DFT results

Crystal  Space group  System  Method  Remark  Result  experiment
trigonal PtSeTe  P-3m1  niobium incorporated on the platinum sublattice (Nb_Pt) (next to 6 Te), site fraction 1/8  PET-OMat-S (machine-learned potential)  -  energy of substitution 0.50 eV  -
Pd2TeSe3  P21  sheet, 1 layer  PBE+rVV10L  -  calculated minimum direct band gap 1.380 eV  -
rutile MgF2  P42/mnm  Ag substituting for Mg, under +1.5% of biaxial strain in the (001) plane, 1 in 8  PET-OMat-S (machine-learned potential)  -  energy of substitution 7.63 eV  -
trigonal ZnCdSrAs2  P3m1  -  PET-OMAD-S (machine-learned potential)  -  C44 22.79 GPa  -
soluble anhydrite (CaSO4)  P6222  -  DFT (r2SCAN)  -  calculated largest eigenvalue gap in the neighborhood of the Fermi level 6.527 eV; calculated energy gap between occupied and unoccupied states 6.527 eV  -
monoclinic ordered Hf0.5Ti0.5GeSi  C2  -  DFT-PBEsol  -  atomic volume 15.7 Å³/atom  -
cubic NiFe3  Fm-3m  silver incorporated on the nickel sublattice (Ag_Ni), site fraction 1/8  DFT-PBEsol  -  length of lattice vector a 5.661 Å; mean dopant-site bond length (CN = 8) 2.528 Å; per-atom volume change ΔV/V0 1.835 %  -
ordered Sc0.25In0.75N  Pm-3m  mercury-on-scandium substitution, 1 in 4  DFT-PBE  -  total spin magnetic moment of the cell 1 Bohr magnetons; largest local spin magnetic moment μ_spin 0.097 Bohr magnetons  -
Ti2SiGe  C2/m  neutral Ti vacancy, 32-atom cell, from the pure elements  DFT-PBE  -  formation enthalpy 1.77 eV  -
ordered SnS1.5Se0.5  -  neutral selenium-on-sulfur antisite (Se_S) (site 1 of 3) in a sheet, 36-site supercell  r²SCAN+D3(BJ)-ATM  -  ionisation energy 6.50 eV  -
orthorhombic PtSi (100)  Pnma  8.4 Å thick  optB88-vdW  doubtful: it includes the strain energy of another functional's geometry  surface energy per unit area 1.67 J/m^2  -
alpha-quartz SiO2 (0001)  -  9.1 Å thick  PBEsol+D3(BJ)  -  calculated Eg 3.85 eV  bulk SiO2 (α-quartz, P3121): band gap 8.9 eV